Calculations on A15 Zr3Au (Pm-3n, cubic) with PBEsol + spin-orbit coupling yield a plasma energy of 3.8 eV, a root mean square Fermi speed of 0.32 ×10⁶ m/s, a states of both spins at Fermi level of 1.09 per eV per atom, an electron phonon coupling lambda of 0.64, a transport electron phonon coupling of 0.65 and a phonon energy below which half of the transport coupling lies of 14 meV.

Calculations on rutile iridium oxide with PBEsol + spin-orbit coupling yield a plasma energy of 3.3 eV, a root mean square Fermi speed of 0.31 ×10⁶ m/s, a coupling weighted logarithmic mean phonon energy of 47 meV, a coupling weighted root mean square phonon energy of 62 meV, a lambda times mean square phonon energy of 690 meV² and a phonon energy below which half of lambda lies of 47 meV.

Calculations on Mg2Rh4AlGe (P4/mmm, tetragonal) with r2SCAN yield a plasma energy of 4.7 eV, a root mean square Fermi speed of 0.79 ×10⁶ m/s, a coupling weighted logarithmic mean phonon energy of 20 meV, a coupling weighted root mean square phonon energy of 25 meV, a lambda times mean square phonon energy of 41 meV² and a phonon energy below which half of lambda lies of 20 meV.

Calculations on YbPdH3 (Pm-3m, cubic) with r2SCAN yield a plasma energy of 4.4 eV, a root mean square Fermi speed of 0.58 ×10⁶ m/s, a states of both spins at Fermi level of 0.22 per eV per atom, an electron phonon coupling lambda of 0.23, a transport electron phonon coupling of 0.31 and a phonon energy below which half of the transport coupling lies of 83 meV.